DFT-LDA run on ordered PbSe₀.₁₂₅S₀.₁₂₅Te₀.₇₅ in P1̄ (remark: doubtful: the result may have an error that comes from the set-up or the analysis) finished: electron effective mass = 0.11 m_e
r²SCAN run on MnNiSn in F-43m, (110) surface, 6.1 Å film (remark: doubtful) finished: spin polarisation near the Fermi level = -4.43 %
r2SCANh run on In4Al7GeP12 in P1, far pair (remark: doubtful: it includes the strain energy of another functional's geometry) finished: interaction energy of the pair (negative for attraction) = -0.239 eV
PET-OMat-S+D3(BJ) (machine-learned potential) run on chalcopyrite-type zinc germanium diphosphide, substitutional iridium impurity at the zinc site (Ir_Zn), sublattice concentration 1/8 finished: substitution energy = 1.05 eV
r²SCAN run on Y2Sb in Pnma, (001) surface, 14.4 Å film finished: work function = 3.59 eV
DFT-LDA run on AgFSrTe(100) surface in P4/nmm, 6.4 Å thick film (remark: doubtful: it includes the strain energy of another functional's geometry) finished: surface energy = 0.76 J/m2
DFT-LDA run on Zn5SeTe4 in I-4m2 finished: computed smallest direct gap = 0.976 eV
vdW-DF-cx run on ordered Hg₀.₄Zn₀.₆S₀.₈Se₀.₂(010) surface in Cm, 5.9 Å thick film (remark: doubtful: it includes the strain energy of another functional's geometry) finished: surface energy = 0.61 J/m2
r2SCAN+D3(BJ) run on HfSeTe in C2/m, sheet, 2 layers finished: ionization potential = 5.05 eV
DFT-LDA run on CaGa₃Ru₂(110) surface in Cmcm, 6.0 Å thick film finished: work function = 3.70 eV
r2SCAN+SOC run on Pd3Te8 in R-3, neutral Pd-on-Te antisite (4-fold site), 33-atom cell, Pd-rich (remark: doubtful: it includes the strain energy of another functional's geometry) finished: formation energy = 0.27 eV
GGA-PBEsol run on Cd₂HgS₂Se in Imm2, substitutional arsenic impurity at the selenium site (As_Se), sublattice concentration 1/5 (remark: doubtful: the moment doesn't fit the electron count, so bands are partly filled on this k-mesh) finished: computed gap between filled and empty levels = 0.000 eV
GGA-PBEsol run on Fe2PtNi in R-3m, (11-20) surface, 6.5 Å film finished: work function = 4.62 eV
PET-OMat-S (machine-learned potential) run on As₂Bi₃P₂SbSc₈ in C2/m finished: volume = 23.2 Å³/atom
r²SCAN run on Mg2Ga3AlO8 in C2/m finished: lattice constant a = 10.04 Å, lattice constant b = 5.768 Å, lattice constant c = 5.845 Å
EV93 run on Al₅TaTi₄ in P4/mmm finished: density of states within about 0.2 eV of the Fermi level = 0.809 states/eV per atom